Simulation summary

Compound & Case & Functional & Remark & Result \\
\hline
SiF3CH3* on Co/Si-terminated CoSi2(110) & - & r2SCAN+rVV10//rev-vdW-DF2 & the same calculation in rev-vdW-DF2 missed its lab check & energy of adsorption (negative = exothermic) -0.38 eV; E_form using CH4, SiH4, HF and H2 gases as references -4.50 eV \\
Hf(NMe2)4 adsorbed on amorphous Ta2O5 with 4.7 OH per nm² & non-dissociative adsorption, θ = 0.79 nm⁻² & HSE06-D3//r2SCAN+rVV10 & not checked against measurements; one small patch, and a learned potential made the glass; the surface is metastable, as it has a lower form; at best metastable, as a reacted form is lower in r2SCAN+rVV10 & adsorption energy, defined as E(adsorbate/surface) − E(surface) − E(free adsorbate) -2.16 eV \\
Ru(CO)4 adsorbed on Ru(0001) precovered with 5.9 O per nm² & 1.02 nm² cell & RPBE//rev-vdW-DF2 & the same calculation in rev-vdW-DF2 missed its lab check on clean surfaces & energy of adsorption (negative = exothermic) -1.25 eV \\
HI adsorbed on C6H6-precovered Mo(110) with 1.7 C6H6 per nm² & slab cell with a surface area of 1.75 nm² & rev-vdW-DF2 & this method missed its lab check on clean surfaces & energy of adsorption (negative = exothermic) -0.91 eV \\
MoF6 on clean Ta(110) & non-dissociative adsorption, θ = 0.81 nm⁻² & rev-vdW-DF2 & the same calculation in r2SCAN+rVV10 missed its lab check; partly dissociated, with a bond stretched by over 18%; at best metastable, as a reacted form is lower in r2SCAN+rVV10 & adsorption energy, defined as E(adsorbate/surface) − E(surface) − E(free adsorbate) -3.16 eV \\
SiMe3Cl adsorbed on β-Si3N4(0001) with 6.0 Cl and 6.0 NH per nm² & coverage 0.67 per nm², intact & RPBE-D3//r2SCAN+rVV10 & not checked against measurements & adsorption energy, defined as E(adsorbate/surface) − E(surface) − E(free adsorbate) -0.32 eV \\
TaCl5 adsorbed on W(110), with half a layer of O in threefold hollows (2×1) & coverage 0.88 per nm², intact & rev-vdW-DF2 & not checked against measurements; at best metastable, as a reacted form is lower in r2SCAN+rVV10 & adsorption energy, defined as E(adsorbate/surface) − E(surface) − E(free adsorbate) -1.42 eV \\
Hf(NEtMe)4 adsorbed on Si(100)-(2×1), with one F on each dimer atom & non-dissociative adsorption, θ = 0.42 nm⁻² & rev-vdW-DF2//r2SCAN+rVV10 & not checked against measurements; partly dissociated, with a bond stretched by over 18%; at best metastable, as a reacted form is lower in r2SCAN+rVV10 & adsorption energy, defined as E(adsorbate/surface) − E(surface) − E(free adsorbate) -1.01 eV \\